DFT results

Compound & Space group & System & Method & Remark & Formation energy per atom [eV atom⁻¹] & expt. \\
\hline
Nb1 O8 Ti1 Zr2 & Pmmm & - & GGA-PBE & doubtful: it includes the strain energy of another functional's geometry & -3.00 & - \\
RhCo & P-6m2 & - & GGA-PBE & - & 0.04 & - \\
Cd4 S2 Se1 Te1 & Pmm2 & - & GGA-PBEsol & - & -0.53 & - \\
Bi2 Ge1 Te4 & R3m & - & r2SCAN+rVV10 & doubtful: it includes the strain energy of another functional's geometry & -0.18 & Bi2 Ge1 Te4 (R-3m): formation enthalpy -149.8 kJ/mol (298 K, EMF) \\
Al2 N5 Sc3 & C2/m & - & PET-MAD-S 1.6 (machine-learned potential) & - & -1.85 & - \\
Hf1 S2 Te2 Zr1 & Pm & - & PET-MAD-S 1.6 (machine-learned potential) & doubtful: it includes the strain energy of another functional's geometry & -1.41 & - \\
As4 Cd1 Ge2 Mg1 & I-4 & - & GGA-PBEsol & - & -0.14 & - \\
Mg1 O6 V2 & C2/m & - & r²SCAN & - & -2.66 & formation enthalpy -2202 kJ/mol (298 K) \\
gamma-MoC & P-6m2 & - & GGA-PBE & - & -0.20 & formation enthalpy -8.4 kJ/mol (simple hexagonal, 298 K) \\
H1 P1 Sr2 & P3m1 & - & PET-OMAD-S (machine-learned potential) & - & -0.81 & - \\
Ge1 S3 Sn4 Te2 & R3m & - & r²SCAN & doubtful: it includes the strain energy of another functional's geometry & -0.27 & - \\
Mo1 N2 W1 & P3m1 & - & GGA-PBEsol & - & -0.28 & - \\
O5 Ta2 & Pmmn & - & revPBE & doubtful: it includes the strain energy of another functional's geometry & -2.71 & O5 Ta2 (phase not stated): formation enthalpy -2100 kJ/mol (298 K) \\
CsKTl2O2 & P-1 & - & MACE-MPA-0+D3(BJ) (machine-learned potential) & - & -1.09 & - \\
FeAlO2Cl2 & Pmm2 & sheet, 1 layer & rev-vdW-DF2 & not the ground state & -1.78 & - \\
As1 Ba2 C1 Sc1 & P-6m2 & - & AM05 & doubtful: it includes the strain energy of another functional's geometry & -0.10 & - \\
C3 Ge5 & P-43m & - & DFT-LDA & - & 0.63 & - \\
Al8 Cu2 Ir1 Pt1 & P422 & - & rSCAN & doubtful: it includes the strain energy of another functional's geometry & -0.47 & - \\
CoAuSe4 & P21/c & - & SevenNet-l3i5 (machine-learned potential) & - & -0.11 & - \\
δ-TiN & - & - & GGA-PBEsol & doubtful: it includes the strain energy of another functional's geometry & -1.94 & formation enthalpy -336 kJ/mol, or -1.74 eV/atom (NaCl type, 298 K) \\
As1 Cl1 Ge3 S2 Sn1 & Pm & - & DFT-LDA & - & -0.30 & - \\
S3 Ti1 & P21/m & - & optB88-vdW & - & -1.25 & - \\
Co2 Ni1 Ru1 Si8 & I4/mmm & - & SCAN & doubtful: it includes the strain energy of another functional's geometry & -0.39 & - \\
rhombohedral NaNbO3 & R3c & - & GGA-PBEsol & doubtful: it includes the strain energy of another functional's geometry & -2.48 & NaNbO3 (Pbcm): formation enthalpy -1315.9 kJ/mol (298 K) \\
Ge1 O8 Ti3 & R3m & - & MS2 & doubtful: it includes the strain energy of another functional's geometry & -2.64 & - \\
C1 Ge1 Si2 & R3m & - & PET-MAD-S 1.6 (machine-learned potential) & - & 0.29 & - \\
C1 Mo1 W1 & P21/c & - & GGA-PBE & - & -0.14 & - \\
Hf2 S3 Se5 Sn2 & Pm & - & r2SCAN+rVV10 & doubtful: it includes the strain energy of another functional's geometry & -1.03 & - \\
Mo2 Ta1 & Fmmm & - & r²SCAN & - & -0.09 & - \\
F4 Ge1 Sn1 & C2221 & - & GGA-PBEsol & - & -2.17 & - \\
chalcopyrite CuInSe2 & - & - & GGA-PBE & - & -0.44 & formation enthalpy -200 kJ/mol, or -0.52 eV/atom \\
S1 Te1 Zn2 & P3m1 & - & DFT-LDA & doubtful: it includes the strain energy of another functional's geometry & -0.59 & - \\